compound; symmetry; case; theory; remark; E_rel (reference: C2 ordering, 100% unlike pairs) [meV/atom]
CsRbIn2Br4; C2; C2 order with 67% unlike pairs; hybrid DFT (HSE06); doubtful: it includes the strain energy of another functional's geometry; -2.008
LaYSi2O7; #15; C2 ordered phase, 33% dissimilar pairs; WC; doubtful: it includes the strain energy of another functional's geometry; 23.64
Sn2SSeTe2; C2; C2 order with 50% unlike pairs; hybrid DFT (HSE06); doubtful: it includes the strain energy of another functional's geometry; 6.914
ordered In0.5Al0.25Ga0.25S; #5; C2 ordered phase, 33% dissimilar pairs; DFT (r2SCAN); -; -1.185